OH-terminated α-Al2O3(0001) with a bridging-OH coverage of 15.3 per nm², reaction O-H* + Mn(iPr-amd)2 → O-Mn(iPr-amd)* + HiPr-amd (first ligand exchange; iPr-amd = N,N'-diisopropylacetamidinato), 1.37 nm² surface cell
functional: r²SCAN+rVV10
remark: crowded by its periodic images
ZPE(TS) − ZPE(adsorbed state): -0.11 eV
ΔE_ZPE of the TS with respect to the separated reactants: -0.15 eV